Calculated properties

Crystal	Symmetry	Theory	Calculated bandgap energy [eV]
tetragonal ZrGaTl₂	I4/mmm	HSE06	0.0